Calculated properties

MgPSe2S (C2/m), conduction electrons
functional: HSE06 + spin-orbit coupling
Seebeck coefficient (1e+18 cm⁻³ doping, 600 K): -662 μV K⁻¹
Seebeck coefficient (1e+19 cm⁻³ doping, 600 K): -464 μV K⁻¹
Seebeck coefficient (1e+20 cm⁻³ doping, 600 K): -269 μV K⁻¹
Seebeck coefficient (1e+21 cm⁻³ doping, 600 K): -96 μV K⁻¹